Computed values

Task: estimate the r²SCAN result for the Σ21 (4-21)[11-2] symmetric tilt grain boundary in bcc Ta (remark: not checked against measurements).
Answer: Griffith work of fracture to the crystal's plain, relaxed surfaces 4.24 J m-2 and work of separation of the perfect crystal along the grain boundary planes 5.72 J m-2